First-principles data

With DFT (r2SCAN), we obtain for CuBa$_2$F$_6$ (space group Cmce, No. 64) a CBM effective mass of 13.00 mₑ. Calculations on ZrSrF$_6$ (space group R-3m, No. 166) with DFT (r2SCAN) yield an average Bader charge of Sr of 1.79 e, an average Bader charge of Zr of 2.87 e and an average Bader charge of F of -0.78 e. Calculations on Ni$_2$ZnAsO$_6$ (space group P1, No. 1) with r2SCAN+U yield a minimum As–O interatomic distance of 1.78 Å, a minimum Ni–O interatomic distance of 1.89 Å and a minimum Zn–O interatomic distance of 1.95 Å. Calculations on tetragonal perovskite NbSrO$_3$ (space group I4/mcm, No. 140) with DFT (r2SCAN) yield a Fermi-level density of states of 0.25 per eV per atom.